With DFT (LDA), we obtain for a (100) thin film of Ag4 Pd1 Sn1 (~9 Å thick, indexed on the ordered crystal's axes, outermost Ag replaced by Au) (remark: doubtful) a DOS near E$_F$ (about ±0.2 eV) of 0.264 states/eV per atom.